DFT results

Formula & Symmetry & Method & Mean Bader basin volume (Ca) [Å³] & Mean Bader basin volume (Ir) [Å³] & Mean Bader basin volume (In) [Å³] & Mean Bader basin volume (N) [Å³] \\
\hline
Ca$_{2}$IrInN & P4/mmm & r2SCAN & 13.4 & 27.1 & 33.5 & 12.3 \\